Calculated properties

Compound, Space group, Functional, Enthalpy of formation [eV/atom]
monoclinic SrYLuF8, C2, DFT-PBEsol, -4.07